DFT results

Calculations on Cs₂TeO₄ [P4₁22, no. 91] with r2SCAN meta-GGA yield a density of 5.01 g/cm³, an energy above competing phases of 28 meV/atom and a cohesive energy of 3.65 eV/atom.
Calculations on Y2Mo3Sn4 [P21/c] with r2SCAN meta-GGA yield a density of 8.17 g/cm³, an energy above competing phases of 209 meV/atom, a cohesive energy of 4.46 eV/atom and a states at Fermi level of 0.36 per eV per atom.
Calculations on D022 Pt₃V [I4/mmm, no. 139] with r2SCAN meta-GGA yield a density of 17.93 g/cm³, an energy above competing phases of -17 meV/atom, a cohesive energy of 5.95 eV/atom and a states at Fermi level of 0.72 per eV per atom.
With r²SCAN+rVV10, we obtain for Mo₃Cs₂As₃ [P-6m2, no. 187] a density of 5.82 g/cm³, an energy above competing phases of -14 meV/atom, a cohesive energy of 4.03 eV/atom and a states at Fermi level of 0.35 per eV per atom.
Calculations on SnMn₃H [Pm-3m, no. 221] with r2SCAN meta-GGA yield a density of 7.28 g/cm³, an energy above competing phases of -45 meV/atom, a cohesive energy of 3.16 eV/atom and a states at Fermi level of 0.30 per eV per atom.
Calculations on ThNi5 [P6/mmm] with r2SCAN meta-GGA yield a density of 10.60 g/cm³, an energy above competing phases of -56 meV/atom, a cohesive energy of 5.23 eV/atom and a states at Fermi level of 0.78 per eV per atom.
With r²SCAN+rVV10, we obtain for SrCsI₃ [Pnma, no. 62] a density of 4.35 g/cm³ and a cohesive energy of 3.33 eV/atom. In the lab, SrCsI3 (Cmcm) shows a density of 4.25 g/cm³ (single crystal, Eu-doped).
Calculations on RbAgSe [P4/nmm] with r2SCAN meta-GGA yield a density of 5.33 g/cm³ and a cohesive energy of 2.83 eV/atom.
With r2SCAN meta-GGA, we obtain for NiLiGe [P4/nmm, no. 129] a density of 5.06 g/cm³, an energy above competing phases of 32 meV/atom, a cohesive energy of 3.71 eV/atom and a states at Fermi level of 0.39 per eV per atom.
Calculations on Cs₃Sb₂Br₉ [P-3m1, no. 164] with r²SCAN+rVV10 yield a density of 4.41 g/cm³, an energy above competing phases of -34 meV/atom and a cohesive energy of 2.87 eV/atom.
Calculations on PtTe [R-3m, no. 166] with vdW-DF-cx yield a density of 11.81 g/cm³, an energy above competing phases of 2 meV/atom and a states at Fermi level of 0.50 per eV per atom.
Calculations on Pt₂Y [Cmcm, no. 63] with r2SCAN meta-GGA yield a density of 13.76 g/cm³ and a states at Fermi level of 0.38 per eV per atom.
Calculations on W₄CsS₈ [P-1, no. 2] with r²SCAN+rVV10 yield a density of 5.87 g/cm³, an energy above competing phases of 47 meV/atom, a cohesive energy of 5.45 eV/atom and a states at Fermi level of 0.11 per eV per atom.
With r2SCAN meta-GGA, we obtain for CaTi2N3 [P-3m1] a density of 4.58 g/cm³, an energy above competing phases of 13 meV/atom, a cohesive energy of 6.03 eV/atom and a states at Fermi level of 0.28 per eV per atom.
Calculations on AcSb2O4I [Amm2] with r²SCAN+rVV10 yield a density of 6.74 g/cm³, an energy above competing phases of 54 meV/atom and a cohesive energy of 4.80 eV/atom.
Calculations on Th₂AsO₅F [P-1, no. 2] with r²SCAN+rVV10 yield a density of 7.52 g/cm³, an energy above competing phases of 41 meV/atom and a cohesive energy of 6.86 eV/atom.